Calculated properties

formula & space group & case & functional & remark & bulk modulus K [GPa] & experimental value \\
\hline
Al3Mo5 & Imm2 & - & EAM (force field) & doubtful: it relaxed to a cell whose proportions differ from the given one's by over 8% & 154 & - \\
Cu2Se3Si & Cc & - & r2SCAN meta-GGA & - & 72 & - \\
MnCo5Ga4 & P4/mmm & - & r2SCAN meta-GGA & doubtful: the cell isn't fully relaxed & 179 & - \\
EuZn & Pnma & on the lattice of EuAg & DFT (PBEsol) & - & 27 & - \\
PbSiSr & Pnma & - & MACE-MPA-0 (machine-learned potential) & - & 40 & - \\
HfV2N2 & Immm & - & HSE06 hybrid DFT & - & 253 & - \\
Pd4TaV3 & Pmm2 & - & PET-OMat-S (machine-learned potential) & - & 183 & - \\
Rb2CdGeTe4 & I-42m & - & MACE-MPA-0 (machine-learned potential) & - & 13 & - \\
PbMgSn2Se4 & Cmmm & - & MACE-MPA-0 (machine-learned potential) & - & 49 & - \\
Ta4VW5 & P4/mmm & - & DFT (PBEsol) & - & 263 & - \\
Ta4Zr & I4/m & - & PET-OMat-S (machine-learned potential) & - & 151 & - \\
AuCoPd2Sn2 & P3m1 & - & HSE06 hybrid DFT & - & 145 & - \\
GaSSe & P-1 & - & DFT-LDA & - & 39 & - \\
AlNO8SiY4 & P21/c & - & MACE-MPA-0 (machine-learned potential) & - & 132 & - \\
AlCoCu & Imma & - & MACE-MPA-0 (machine-learned potential) & - & 153 & - \\
NbS & P4/nmm & - & SevenNet-0 (machine-learned potential) & - & 80 & - \\
Bi2Ni9Zn & P4/mmm & - & r2SCAN meta-GGA & - & 165 & - \\
IrRuSc4 & I422 & P = 4 GPa & r2SCAN meta-GGA & - & 121 & - \\
NbO7Y3 & Cmcm & - & DFT (PBEsol) & - & 149 & - \\
CaIn & Pm-3m & keeping the CaLi lattice & HSE12s+SOC & - & 19 & - \\
skippenite (Bi2Se2Te) & R-3m & - & DFT-LDA & - & 46 & - \\
AgSnZr & I4/mmm & - & MACE-MPA-0 (machine-learned potential) & - & 105 & - \\
HgS & I-4m2 & - & PET-OMat-S (machine-learned potential) & - & 47 & HgS (phase not stated): bulk modulus 68.6 GPa \\
V4Ru3Co & P4/mmm & - & SevenNet-0 (machine-learned potential) & - & 212 & - \\